hydrogen interstitial near the heterointerface of an amorphous HfO2 film on amorphous In2O3, 2.3 Å from interface 1 in a-In2O3, bonded to 1 O for q = +1 and to 2 In for q = -1, EF at the VBM of a-In2O3, relative to H2 molecules | HISS (remark: one site in one model; includes a wider rearrangement of the stack; not checked against measurements) | formation energy (q = +1) -4.05 eV
2H-MoTe2 (P63/mmc) with N on 1.56% of the Te sites (4.1×10²⁰ cm⁻³), bulk layered crystal, periodic array of neutral dopants, at the undoped r2SCAN+rVV10 lattice, no spin-orbit coupling | LAK on r2SCAN+rVV10 geometries (remark: not checked against measurements) | magnetic moment per impurity atom 0.98 μB | N magnetic moment 0.13 μB | moment carried by the atoms neighbouring nitrogen -0.14 μB
(0001)-oriented α-Al2O3 with a hydroxylated surface (15.3 bridging OH sites/nm²), loss peak (mostly the O-H stretch of hydrogen-bonded OH bonded to two Al; the lower in wavenumber of 2 such) in the infrared difference spectrum (after less before, reacting groups only, field normal to the surface, 20 cm-1 line width) of the step O-H* + O-Hf(OH)3* → (O)2Hf(OH)2* + H2O (earlier: HfCl4 binds at O-H and loses Cl as HCl, then H2O replaces the grafted group's Cl with OH, releasing HCl (three times)), cell covering 1.4 square nanometres | r2SCAN+rVV10 (remark: not checked against measurements; the product may have lower forms) | per-cell reduction in infrared intensity IIR, from peak height as a single-line equivalent 120 km/mol
α-quartz SiO2(0001) with 9.7 F per nm², after replacing 0.7 O per nm² by 2 F each, 1.44 nm² cell | rev-vdW-DF2//r2SCAN+rVV10 | vacuum potential energy step change from the unmodified surface, relative to the deep-slab potential 0.01 eV